r2SCAN+rVV10 predicts that the reaction O-Mg(C5H5)* + H2O → O-Mg(OH)* + CpH (co-reactant's ligand exchange; following O-H* + MgCp2 → O-Mg(C5H5)* + CpH; the grafted Mg is bonded to one O and one OH of the surface) on α-cristobalite SiO2(101) surface with a single-silanol density of 4.9 nm⁻² (1.63 nm² slab cell) has a H-C distance at the transition state (a bond that the reaction forms) of 1.34 Å, a Mg-O distance at the transition state (a bond that the reaction forms) of 1.97 Å, a O-H distance at the transition state (a bond that the reaction breaks) of 1.33 Å, a Mg-C distance at the transition state (a bond that the reaction breaks, shortest of 5) of 2.43 Å, a Mg-C distance at the transition state (a bond that the reaction breaks, longest of 5) of 3.00 Å and a lower bound on the transition state's imaginary frequency of 838 cm-1.
r2SCAN+rVV10 predicts that the reaction O-H* + GaEt3 → O-GaEt2* + C2H6 (first ligand exchange) on hydroxylated monoclinic HfO2(-111) with 2.3×10¹⁴ cm⁻² terminal and 2.3×10¹⁴ cm⁻² bridging OH groups (1.31 nm² slab cell) (remark: other bonds change too) has a H-C distance at the transition state (a bond that the reaction forms) of 1.44 Å, a Ga-O distance at the transition state (a bond that the reaction forms) of 1.92 Å, a O-H distance at the transition state (a bond that the reaction breaks) of 1.22 Å, a Ga-C distance at the transition state (a bond that the reaction breaks) of 2.23 Å and a lower bound on the transition state's imaginary frequency of 1000 cm-1.